* reaction Ir(MeCp)(cod)(g) + 9/2 chd(g) → Ir(s) + 9/2 C6H6(g) + 7 C2H4(g), chd: 1,3-cyclohexadiene, cod: 1,5-cyclooctadiene: RPBE//rev-vdW-DF2 (remark: this method missed its lab check, putting depositions too far uphill) electronic reaction energy ΔEr -1.05 eV, ΔG at 200 °C with each gas at 1 bar -6.25 eV, ΔG at 300 °C with each gas at 1 bar -7.22 eV, ΔG at 400 °C with each gas at 1 bar -8.19 eV
* the reaction Pt(CH3)2(cod)(g) + 1/2 Si2H6(g) → PtSi(s) + 5 C2H2(g) + 11/2 H2(g), cod: 1,5-cyclooctadiene: optB88-vdW//rev-vdW-DF2 (remark: this method missed its lab check, putting depositions too far uphill) electronic reaction energy ΔEr 10.86 eV, ΔG at 200 °C with each gas at 1 bar 3.33 eV, ΔG at 300 °C with each gas at 1 bar 2.04 eV, ΔG at 400 °C with each gas at 1 bar 0.72 eV
* reaction Ni(EtCp)2(g) + 3 AlH3(N(CH3)3)(g) → NiAl3(s) + 2 cyclo[C(CHCH3)CHCHCHCH](g) + 3 N(CH3)3(g) + 11/2 H2(g): rev-vdW-DF2 (remark: this method missed its lab check, putting depositions too far uphill) electronic reaction energy ΔEr -0.18 eV, ΔG at 200 °C with each gas at 1 bar -4.54 eV, ΔG at 300 °C with each gas at 1 bar -5.35 eV, ΔG at 400 °C with each gas at 1 bar -6.16 eV
* reaction 16 TiAl(s) + TiCpCl3(g) → 8 TiAl2(s) + 3/2 TiCl2(s) + 5/2 TiH2(s) + 5 TiC(s): r2SCAN+rVV10//rev-vdW-DF2 (remark: this method missed its lab check, putting depositions too far uphill) electronic reaction energy ΔEr -12.79 eV, ΔG at 200 °C with each gas at 1 bar -11.48 eV, ΔG at 300 °C with each gas at 1 bar -11.11 eV, ΔG at 400 °C with each gas at 1 bar -10.76 eV
* the reaction Ru(EtCp)2(g) + 14 (CH3)2NNH2(g) → Ru(s) + 14 CH3NCH2(g) + 14 HCN(g) + 23 H2(g): r2SCAN+rVV10//rev-vdW-DF2 (remark: this method missed its lab check, putting depositions too far uphill) electronic reaction energy ΔEr 30.70 eV, ΔG at 200 °C with each gas at 1 bar -1.21 eV, ΔG at 300 °C with each gas at 1 bar -6.45 eV, ΔG at 400 °C with each gas at 1 bar -11.76 eV
* reaction Co(iPr-amd)2(g) + 4 SiH3Cl(g) → CoSi2(s) + 2 CH3CCH(g) + 2 SiCl2(g) + 4 CH3CN(g) + C2H4(g) + 11 H2(g), iPr-amd: N,N'-diisopropylacetamidinate: RPBE//rev-vdW-DF2 (remark: this method missed its lab check, putting depositions too far uphill) electronic reaction energy ΔEr 9.18 eV, ΔG at 200 °C with each gas at 1 bar -2.99 eV, ΔG at 300 °C with each gas at 1 bar -5.12 eV, ΔG at 400 °C with each gas at 1 bar -7.26 eV
* the reaction Rh(acac)3(g) + 24 O3(g) → Rh(s) + 15 CO2(g) + 21/2 H2(g) + 24 O2(g), acac: acetylacetonate: RPBE//rev-vdW-DF2 (remark: this method missed its lab check, putting depositions too far uphill) electronic reaction energy ΔEr -81.55 eV, ΔG at 200 °C with each gas at 1 bar -99.02 eV, ΔG at 300 °C with each gas at 1 bar -102.31 eV, ΔG at 400 °C with each gas at 1 bar -105.57 eV
* reaction 2 Ru(dmbd)(CO)3(g) + 3 SiH4(g) → Ru2Si3(s) + 6 C2H2(g) + 6 CO(g) + 10 H2(g), dmbd: 2,3-dimethylbutadiene: optB88-vdW//rev-vdW-DF2 (remark: this method missed its lab check, putting depositions too far uphill) electronic reaction energy ΔEr 17.52 eV, ΔG at 200 °C with each gas at 1 bar 4.51 eV, ΔG at 300 °C with each gas at 1 bar 2.19 eV, ΔG at 400 °C with each gas at 1 bar -0.14 eV
* reaction Ir(C2H4)2Cp(g) + 1/2 [Al(N(CH3)2)3]2(g) → IrAl(s) + 2/3 CpH(g) + 3 CH3NCH2(g) + 8/3 C2H4(g) + 1/3 CH4(g): rev-vdW-DF2 (remark: this method missed its lab check, putting depositions too far uphill) electronic reaction energy ΔEr 2.93 eV, ΔG at 200 °C with each gas at 1 bar -1.60 eV, ΔG at 300 °C with each gas at 1 bar -2.45 eV, ΔG at 400 °C with each gas at 1 bar -3.29 eV
* reaction NbF5(g) + 9/2 SiH3N(CH3)2(g) → NbSi2(s) + 9/2 CH3NCH2(g) + 5/2 SiF2(g) + 9 H2(g): optB88-vdW//rev-vdW-DF2 (remark: this method missed its lab check, putting depositions too far uphill) electronic reaction energy ΔEr 7.11 eV, ΔG at 200 °C with each gas at 1 bar -0.42 eV, ΔG at 300 °C with each gas at 1 bar -1.75 eV, ΔG at 400 °C with each gas at 1 bar -3.08 eV
* the reaction Mo(PhEt)2(g) + 22 CH3CH2OH(g) → Mo(s) + 22 CH3CHO(g) + 16 CH4(g), PhEt: ethylbenzene: rev-vdW-DF2 (remark: this method missed its lab check, putting depositions too far uphill) electronic reaction energy ΔEr 3.05 eV, ΔG at 200 °C with each gas at 1 bar -10.83 eV, ΔG at 300 °C with each gas at 1 bar -13.17 eV, ΔG at 400 °C with each gas at 1 bar -15.50 eV
* reaction TiCl4(g) + 7/3 Al(CH3)3(g) + 7/2 H2(g) → TiAl(s) + 4/3 AlCl3(g) + 7 CH4(g): optB88-vdW//rev-vdW-DF2 (remark: this method missed its lab check, putting depositions too far uphill) electronic reaction energy ΔEr -4.40 eV, ΔG at 200 °C with each gas at 1 bar -4.07 eV, ΔG at 300 °C with each gas at 1 bar -4.12 eV, ΔG at 400 °C with each gas at 1 bar -4.15 eV
* the reaction [ScBr3]2(g) → 2 ScBr3(s): optB88-vdW//rev-vdW-DF2 (remark: this method missed its lab check, putting depositions too far uphill) electronic reaction energy ΔEr -3.05 eV, ΔG at 200 °C with each gas at 1 bar -1.84 eV, ΔG at 300 °C with each gas at 1 bar -1.60 eV, ΔG at 400 °C with each gas at 1 bar -1.37 eV
* reaction 2 WO2Cl2(g) → W(s) + WOCl4(g) + 3/2 O2(g): optB88-vdW//rev-vdW-DF2 (remark: this method missed its lab check, putting depositions too far uphill) electronic reaction energy ΔEr 7.74 eV, ΔG at 200 °C with each gas at 1 bar 7.52 eV, ΔG at 300 °C with each gas at 1 bar 7.48 eV, ΔG at 400 °C with each gas at 1 bar 7.43 eV
* reaction 10/3 RuAl(s) + [RuF5]2(g) → 10/3 AlF3(s) + 16/3 Ru(s): rev-vdW-DF2 (remark: this method missed its lab check, putting depositions too far uphill) electronic reaction energy ΔEr -24.64 eV, ΔG at 200 °C with each gas at 1 bar -23.06 eV, ΔG at 300 °C with each gas at 1 bar -22.75 eV, ΔG at 400 °C with each gas at 1 bar -22.44 eV
* the reaction Co(CO)4(g) + SiH2I2(g) → CoSi(s) + 4 CO(g) + 2 HI(g): rev-vdW-DF2 (remark: this method missed its lab check, putting depositions too far uphill) electronic reaction energy ΔEr 2.30 eV, ΔG at 200 °C with each gas at 1 bar -0.37 eV, ΔG at 300 °C with each gas at 1 bar -0.87 eV, ΔG at 400 °C with each gas at 1 bar -1.36 eV
* net ALD reaction TaF5(g) + 13/2 Si2H6(g) → TaSi2(s) + 39/4 SiH4(g) + 5/4 SiF4(g): r2SCAN+rVV10//rev-vdW-DF2 (remark: this method missed its lab check, putting depositions too far uphill) electronic reaction energy ΔEr -3.91 eV, ΔG at 200 °C with each gas at 1 bar -5.29 eV, ΔG at 300 °C with each gas at 1 bar -5.55 eV, ΔG at 400 °C with each gas at 1 bar -5.78 eV
* reaction W((CH3)3CN)2(N(CH3)2)2(g) + 2 SiH3CH3(g) → WSi2(s) + 2 CH3C(CH2)CH3(g) + 2 CH3NCH2(g) + 2 HCN(g) + 7 H2(g): r2SCAN+rVV10//rev-vdW-DF2 (remark: this method missed its lab check, putting depositions too far uphill) electronic reaction energy ΔEr 8.08 eV, ΔG at 200 °C with each gas at 1 bar 0.40 eV, ΔG at 300 °C with each gas at 1 bar -0.93 eV, ΔG at 400 °C with each gas at 1 bar -2.28 eV
* reaction Ta(N(CH3)2)5(g) + 3 Al(CH3CH(CH2)CH3)3(g) → Al3Ta(s) + 9/2 CH3CH(CH3)CH3(g) + 9/2 CH3C(CH2)CH3(g) + 5 CH3NCH2(g) + 5/2 H2(g): rev-vdW-DF2 (remark: this method missed its lab check, putting depositions too far uphill) electronic reaction energy ΔEr 5.69 eV, ΔG at 200 °C with each gas at 1 bar -4.40 eV, ΔG at 300 °C with each gas at 1 bar -6.27 eV, ΔG at 400 °C with each gas at 1 bar -8.13 eV
* reaction TiBr4(gas) + 4 SiH4(gas) ⟶ TiSi2(solid) + 2 SiBr2(gas) + 8 H2(gas): rev-vdW-DF2 (remark: this method missed its lab check, putting depositions too far uphill) electronic reaction energy ΔEr 2.36 eV, ΔG at 200 °C with each gas at 1 bar -0.72 eV, ΔG at 300 °C with each gas at 1 bar -1.29 eV, ΔG at 400 °C with each gas at 1 bar -1.88 eV
* the reaction 3 IrCl(CO)3(g) + 13/2 SiH4(g) → Ir3Si5(s) + 3/2 SiCl2(g) + 9 CO(g) + 13 H2(g): optB88-vdW//rev-vdW-DF2 (remark: this method missed its lab check, putting depositions too far uphill) electronic reaction energy ΔEr 0.37 eV, ΔG at 200 °C with each gas at 1 bar -8.47 eV, ΔG at 300 °C with each gas at 1 bar -10.12 eV, ΔG at 400 °C with each gas at 1 bar -11.79 eV
* NiSi(s) formation via Ni(PF3)4(g) + 1/3 Si3H8(g) → NiSi(s) + 4 PF3(g) + 4/3 H2(g): RPBE//rev-vdW-DF2 (remark: this method missed its lab check, putting depositions too far uphill) electronic reaction energy ΔEr 0.45 eV, ΔG at 200 °C with each gas at 1 bar -2.54 eV, ΔG at 300 °C with each gas at 1 bar -3.09 eV, ΔG at 400 °C with each gas at 1 bar -3.64 eV
* reaction 1.321 NbSi2(s) + NbF5(g) → 0.4643 Nb5Si3(s) + 5/4 SiF4(g): r2SCAN+rVV10//rev-vdW-DF2 (remark: this method missed its lab check, putting depositions too far uphill) electronic reaction energy ΔEr -2.28 eV, ΔG at 200 °C with each gas at 1 bar -2.26 eV, ΔG at 300 °C with each gas at 1 bar -2.26 eV, ΔG at 400 °C with each gas at 1 bar -2.26 eV
* the reaction Ru(EtCp)2(g) + 1/2 [AlH(CH3)2]3(g) → RuAl(s) + 1/2 Al(CH3)3(g) + 2 cyclo[C(CHCH3)CHCHCHCH](g) + H2(g) + 3/2 CH4(g): r2SCAN+rVV10//rev-vdW-DF2 (remark: this method missed its lab check, putting depositions too far uphill) electronic reaction energy ΔEr 1.05 eV, ΔG at 200 °C with each gas at 1 bar -1.65 eV, ΔG at 300 °C with each gas at 1 bar -2.15 eV, ΔG at 400 °C with each gas at 1 bar -2.65 eV